Simulation summary

At the HSE06 on r2SCAN geometries level, an O atom (bonded to 2 In and 1 Ga; 3.14 Å from the defect) at an O vacancy (charge 0; the missing O was bonded to 2 In and 2 Zn; nearest metals Zn at 1.5 Å, Zn at 1.9 Å, In at 1.9 Å, In at 2.4 Å and Ga at 3.5 Å) in a-InGaZnO4 obtained at a quenching rate of 270 K ps⁻¹ (remark: such values missed their lab check; a learned potential made the glass) shows a ¹⁷O quadrupolar coupling constant C_Q of 4.88 MHz.